Simulation summary

[HSE06] Bi2Sn2S5 (Cm): calculated electronic band gap = 0.4 eV